- LiNbO3-type MgTiO$_{3}$ [R3c], Cr atom occupying a Ti lattice site, 1 out of 8: r2SCAN meta-GGA (remark: doubtful: differences from other cells or methods may come from unequal k-meshes, smearings or other settings) maximum atom-resolved spin moment 1.724 μ_B
- DyVO4 [I41/a], (001) surface, 5.6 Å film: DFT (PBEsol) maximum atom-resolved spin moment 4.808 μ_B
- MgVO$_{3}$ [Cmcm], (110) slab, 14.0 Å thin film: DFT (PBEsol) maximum atom-resolved spin moment 0.754 μ_B
- TiSn$_{3}$S$_{8}$ [P$\bar{3}$m1], N atom occupying a S lattice site (site 3 of 4), 1 out of 24: r²SCAN+D3(BJ) (remark: doubtful) maximum atom-resolved spin moment 0.589 μ_B
- ScMnF$_{5}$ [C2/c]: DFT (PBEsol) maximum atom-resolved spin moment 4.230 μ_B
- Ca$_{5}$Ga$_{2}$N$_{4}$ [P2$_{1}$/c], Sc atom occupying a Ca lattice site (site 3 of 3), 1 out of 20: vdW-DF2 (remark: doubtful) maximum atom-resolved spin moment 0.022 μ_B
- InMnF$_{3}$ [Ama2], (100) slab, 8.1 Å thin film: DFT (PBEsol) (remark: not the ground state) maximum atom-resolved spin moment 4.186 μ_B
- Cs4RhO4 [C2/m], (010) surface, 13.2 Å film: r2SCAN meta-GGA maximum atom-resolved spin moment 1.448 μ_B
- Sr$_{2}$CuOsO$_{6}$ [I4/m], (100) slab, 5.3 Å thin film: r2SCAN meta-GGA maximum atom-resolved spin moment 0.416 μ_B
- ZrNiInSe$_{3}$ [Cmcm], Mn atom occupying a Ni lattice site, 1 out of 6: r²SCAN+rVV10 maximum atom-resolved spin moment 4.107 μ_B
- RbNdO2 [R-3m], (11-20) surface, 3.6 Å film: DFT (PBEsol) maximum atom-resolved spin moment 2.793 μ_B, spin polarization near the Fermi level 99.96 %
- NaNpCO5 [Pmn21]: DFT (PBEsol) maximum atom-resolved spin moment 1.514 μ_B
- B$_{4}$PAs$_{2}$Sb [R3m], neutral As-site vacancy (site 1 of 2), calculated in a cell of 32 atoms: PBEsol+SOC (remark: doubtful: the cell, or its vacuum, may be too small for this result) maximum atom-resolved spin moment 0.319 μ_B
- K$_{2}$NiO$_{2}$ [I4/mmm], (110) slab, 5.5 Å thin film: LDA+U maximum atom-resolved spin moment 1.363 μ_B
- 4H-SiC [P63mc], Ag substituting for Si (site 1 of 2), 6.25% Ag: DFT (PBEsol) maximum atom-resolved spin moment 0.159 μ_B
- CaNi$_{2}$F$_{6}$ [C2/m]: BLYP maximum atom-resolved spin moment 1.683 μ_B
- gamma-CuMoO$_{4}$: HSE06 hybrid DFT (remark: doubtful) maximum atom-resolved spin moment 0.756 μ_B
- Eu$_{2}$PBr [R$\bar{3}$m], (11$\bar{2}$0) slab, 8.4 Å thin film: HSE06 hybrid DFT maximum atom-resolved spin moment 6.935 μ_B
- RbCl$_{2}$ [I4/mmm], neutral interstitial Rb, calculated in a cell of 30 atoms: DFT (PBEsol) maximum atom-resolved spin moment 0.098 μ_B
- BaFeRhAs$_{2}$ [I$\bar{4}$m2], (100) slab, 4.0 Å thin film: r2SCAN meta-GGA maximum atom-resolved spin moment 2.751 μ_B
- V2CdBr6, sheet: vdW-DF-cx maximum atom-resolved spin moment 2.794 μ_B
- Rh$_{9}$Co$_{2}$Zn [P4/mmm], neutral interstitial O atom, calculated in a cell of 48 atoms: HISS maximum atom-resolved spin moment 2.543 μ_B
- CdVO$_{3}$ [Pnma], (100) slab, 21.4 Å thin film: DFT (PBEsol) maximum atom-resolved spin moment 0.745 μ_B
- UCo [I2$_{1}$3], (110) slab, 4.4 Å thin film: DFT (PBEsol) maximum atom-resolved spin moment 0.943 μ_B
- L12 CrPt3 [Pm-3m], Ga substituting for Cr, 1 in 8: HSE06 hybrid DFT maximum atom-resolved spin moment 3.439 μ_B
- InGaZnO$_{4}$ [R3m], Ir atom occupying a Ga lattice site, 1 out of 4: PBEsol+U (remark: doubtful: differences from other cells or methods may come from unequal k-meshes, smearings or other settings) maximum atom-resolved spin moment 1.363 μ_B
- NpI$_{3}$ [P6$_{3}$/m], (0001) slab, 6.8 Å thin film: optPBE-vdW (remark: not the ground state) maximum atom-resolved spin moment 4.058 μ_B
- BaCo$_{2}$F$_{6}$ [P$\bar{3}$1m], (11$\bar{2}$0) slab, 5.3 Å thin film: HSE06 hybrid DFT maximum atom-resolved spin moment 2.653 μ_B
- MgCoO3 [R-3], (0001) surface, 13.5 Å film: HSE03 maximum atom-resolved spin moment 1.041 μ_B
- BGe11N16 [P1]: OFR2 maximum atom-resolved spin moment 0.239 μ_B
- KH4MnO2Cl3 [P-1]: r²SCAN+rVV10 maximum atom-resolved spin moment 4.402 μ_B
- Cs$_{4}$RuO$_{4}$ [C2/m], (010) slab, 9.9 Å thin film: DFT (PBEsol) maximum atom-resolved spin moment 1.102 μ_B